Calculated properties

formula & space group & system & method & remark & result \\
\hline
F adlayer on the Al-terminated RuAl(100) surface & - & in-plane cell area 1.07 nm² & rev-vdW-DF2 & - & work function Φ at 0.9 nm⁻² 3.94 eV; mean net charge per adsorbate from Bader analysis, coverage 0.9 per nm² -0.92 e; work function Φ at 5.6 nm⁻² 5.38 eV; mean net charge per adsorbate from Bader analysis, coverage 5.6 per nm² -0.93 e; work function Φ at 9.3 nm⁻² 6.53 eV; mean net charge per adsorbate from Bader analysis, coverage 9.3 per nm² -0.90 e \\
amorphous indium gallium zinc oxide (In:Ga:Zn = 2:1:2 in atomic ratio) with interstitial chlorine & - & averaged over sites, E$_{F}$ = CBM, ½Cl$_{2}$ reference & HISS & a learned potential made the glass; not checked against measurements & energy of formation for charge state -1 -1.18 eV \\
amorphous Ga-Zn oxide (Ga:Zn = 1:5) & - & Zn atom (neighbours O at 1.88 and 1.92 Å; nearest metal Zn at 2.70 Å; 1.5 Å from the defect) with the most spin in its sphere at an O vacancy (charge +1; the missing O was bonded to 1 Ga and 2 Zn; nearest metals Zn at 1.5 Å, Zn at 1.8 Å, Ga at 2.9 Å, Zn at 3.0 Å and Zn at 3.5 Å) & r²SCAN & a learned potential made the glass; it may ionize in a larger cell; this form is never the stable one in HSE06 & s-orbital spin population in the atom's PAW sphere 0.103 electrons; p-electron spin moment of the atom within its PAW sphere 0.060 electrons; l = 2 spin population in the atom's PAW augmentation sphere 0.000 electrons \\
amorphous SiO2 with 4.1 OH per nm² & - & band of the rock of CH3 bonded to Si (the highest in wavenumber of 3 such; 2 modes per cell) at the reacting site after the step O-H* + SiMe3(NMe2) → O-SiMe2(NMe2)* + CH4, 1.5 nm² cell & r2SCAN+rVV10 & one small patch, and a learned potential made the glass; noisy force constants; the product may have lower forms & portion of the band attributable to the stated motion 75 % \\
clean tungsten (110) surface & - & reaction FC6H4NH2 → C6H5FN* + H* (by N-H scission), A = 1.13 nm² per cell & r2SCAN+rVV10 & - & N–H separation at the saddle point for the bond that breaks 1.39 Å; lower bound on the magnitude of the imaginary vibrational frequency at the transition state 1388 1/cm; ZPE correction to the transition-state energy, relative to the separated reactants -0.28 eV \\
scandium trialuminide & No. 221 & chlorine at the scandium position (ClSc) & r²SCAN & - & relaxation volume in a 216-site supercell 5.8 Å^3; distance from the point-defect atom to the closest aluminum atom 2.86 Å; Bader charge of the Cl defect atom -1.07 e \\
the reaction CH3C(CH2)CHC(CH2)CH2* + O* → CH3C(CH)CHC(CH2)CH2* + OH* on Ru(10-15) & - & - & RPBE//rev-vdW-DF2 & - & E$_{act}$ vs. separately adsorbed reactants 2.36 eV \\
ZnInGaO4 & R3m & Ca on Zn's site, ordered model, neutral, 1e20 defects/cm³, 300 K, relaxation-time approximation & PBEsol (partly with r2SCAN force constants) + T-matrix and Boltzmann transport & the same calculation in r2SCAN missed its lab check; the real, disordered material conducts heat much less well & cut-off frequency below which phonon modes account for 50% of the lattice heat conduction 1.6 THz; cutoff phonon mean free path for 50% accumulation of κ$_{lat}$ 210 nm \\
Co–Ba pair (neutral atoms, isolated) & - & head-on approach along the lowest potential curve found, at the stated c.m. energy & scalar-relativistic MP2 & not checked against measurements & distance of closest approach at 100 eV 1.072 Å; distance of closest approach at 300 eV 0.860 Å; distance of closest approach at 1000 eV 0.630 Å; distance of closest approach at 3000 eV 0.4524 Å \\
gas-phase dissociative electron attachment e⁻ + SiPhF2 → SiF2 + Ph⁻ & - & - & B2GP-PLYP-D3(BJ)//ωB97X-D3(BJ) & not checked against measurements & reaction threshold energy from thermochemistry at 0 K 1.22 eV \\
Si$_{27}$C$_{18}$O$_{45}$H$_{54}$ model of organosilicate glass (SiCOH) with a methyl-to-silicon ratio of 2:3 & - & reaction Si-CH3 + HF → Si-F + CH4 of one molecule with one Si-CH3 bond, single site chosen for a low-energy transition state: bond length 1.83 Å, Si under attack with 3 O and 1 C neighbors, departing C with 3 H and 1 Si neighbors and angles to the bond of 109°, 110° and 113° & PBE0-D3(BJ) on r2SCAN+rVV10 geometries & barely checked against measurements; the glass is a bond-switching model; probably about 0.2 eV too low, to judge by coupled cluster on molecules & transition state energy E$_{TS}$ (referenced to the free gas and pristine glass) 1.52 eV; reaction barrier measured from the molecule's most stable state beside the bond 1.82 eV \\
gaseous WClBr3 & - & name: tribromochlorotungsten & PBE0-D3(BJ)//ωB97X-D3(BJ) & not checked against measurements & ionisation energy (vertical) 8.04 eV; first adiabatic ionization energy 7.85 eV; vertical EA 1.71 eV; electron affinity E(optimized neutral) − E(optimized anion) 2.23 eV; anion VDE 2.79 eV \\